| Formula | System | Method | Remark | Result |
|---|---|---|---|---|
| amorphous InGaZnO4 of low density (5.53 g/cm³) | Ga atom (bonded to 4 O; to 5 O without the defect; 2.22 Å from the defect) at an O vacancy (charge 0; the missing O was bonded to 3 In and 1 Ga; nearest metals In at 2.2 Å, Ga at 2.2 Å, In at 2.4 Å, In at 2.8 Å and In at 3.0 Å) | HSE06 on r2SCAN geometries | such values missed their lab check; a learned potential made the glass | NQCC C_Q for Ga-71 13.1 MHz |
| amorphous SiO2 with 4.1 OH per nm² | surface O atom (bonded to Si, and to Si of the adsorbate; 0.4 Å below the adsorbate-free surface's top heavy atom) beside the adsorbed product of the step O-H* + SiH(NMe2)3 → O-SiH(NMe2)2* + HNMe2, coverage 0.69 per nm² | r2SCAN+rVV10 | one small patch, and a learned potential made the glass; the surface is metastable, as it has a lower form; the product may have lower forms | O–Si bond length 1.61 Å; O–Si bond length to the adsorbate 1.64 Å |